Calculated properties

Calculations on ReMn<sub>5</sub>Pt<sub>2</sub> intermetallic (space group Amm2, No. 38) with MACE-MPA-0 (machine-learned potential) yield a bulk modulus of 123 GPa.
Calculations on ordered AlP<sub>0.6</sub>As<sub>0.4</sub> (space group I-4m2, No. 119) with GGA-PBE yield a calculated band gap of 1.46 eV.
Calculations on ordered Ba<sub>0.5</sub>Sr<sub>0.5</sub>Hf<sub>0.5</sub>Ti<sub>0.5</sub>O<sub>3</sub> (space group F-43m, No. 216) (ε<sub>biax</sub> = -0.75% in the (001) plane) with MACE-MPA-0 (machine-learned potential) yield a volume of 13.4 Å³ per atom.
Calculations on yttrium niobium oxide (YNbO<sub>4</sub>) (space group P2<sub>1</sub>/c, No. 14) (-1.5% biaxial strain in (100), no Poisson relaxation) with GGA-PBEsol yield a hole mass (harmonic mean over directions) of 3.613 m_e, an energy relative to the unstrained cell of 8.265 meV/atom and a mean in-plane stress, positive in tension of -6.470 GPa.